{"formula": "Au6AgIn2 intermetallic", "case": "film with its surfaces parallel to the (100) planes, about 9 Å thick, with Cu for the outermost In", "xc": "HSEsol", "calculated E_g [eV]": 0.00}
{"formula": "MnPt12In3", "sg": "P4/mmm", "case": "neutral Mn-on-In antisite (site 2 of 2), 32-atom cell", "xc": "PBEsol", "average outward displacement of the defect's nearest neighbors [Å]": -0.042, "largest atomic shift in the host crystal [Å]": 0.069}
{"formula": "indium gallium aluminum phosphide InGaAlP3", "sg": "No. 6", "case": "Sb_Ga (site 1 of 2), 1 in 4", "xc": "PET-OMat-S (machine-learned potential)", "substitution energy E_sub [eV]": 2.18}
{"formula": "Sr5InGa5 intermetallic", "sg": "No. 187", "case": "neutral He_i, 33-atom cell, from the pure elements", "xc": "vdW-DF2", "remark": "doubtful: it includes the strain energy of another functional's geometry", "defect formation enthalpy ΔH_f [eV]": 1.41}
{"formula": "strontium bismuth oxide SrBiO3", "sg": "No. 148", "xc": "HSE06", "unit cell dimension a [Å]": 6.080, "unit-cell parameter c [Å]": 14.59, "ρ [g/cm³]": 7.352, "average nearest-neighbor distance [Å]": 2.201, "separation of the closest pair of atoms [Å]": 2.102}
{"formula": "Ni3Au4 intermetallic", "sg": "No. 139", "xc": "PBEsol", "near-Fermi-level density of states (DOS, window half-width ≈ 0.4 eV) [states/eV per atom]": 1.160, "near-E_F spin polarization [%]": -26.59, "maximum local spin moment [Bohr magnetons]": 0.504}
{"formula": "Ag3Cu7", "sg": "P4/mmm", "case": "(101) surface, 8.4 Å film", "xc": "PET-OMAD-S (machine-learned potential)", "surface energy per unit area [J m⁻²]": 1.59}
{"formula": "Nb2Pt intermetallic", "sg": "No. 140", "case": "(101) surface, 12.0 Å film", "xc": "PBEsol", "surface energy per unit area [J m⁻²]": 2.63}
{"formula": "Mg4In4Sn intermetallic", "sg": "No. 139", "xc": "PBEsol", "near-Fermi-level density of states (DOS, window half-width ≈ 0.2 eV) [states/eV per atom]": 0.441, "C11 [GPa]": 48.51, "C12 [GPa]": 49.01, "C13 [GPa]": 38.49, "C33 [GPa]": 58.05, "C44 [GPa]": 11.50}
{"formula": "Fe5Pt4Ni intermetallic", "sg": "No. 47", "case": "(110) surface, 8.6 Å film", "xc": "HSE06", "remark": "doubtful: it includes the strain energy of another functional's geometry", "surface energy per unit area [J m⁻²]": 1.73}
{"formula": "titanium vanadium aluminum nitride Ti3VAl2N2", "sg": "No. 156", "xc": "LDA", "remark": "doubtful: it includes the strain energy of another functional's geometry", "heat of formation [eV atom⁻¹]": -1.35}
{"formula": "titanium tin platinum selenide Ti2SnPtSe8", "sg": "No. 12", "xc": "HSE06+D3", "average layer spacing d_avg [Å]": 6.195}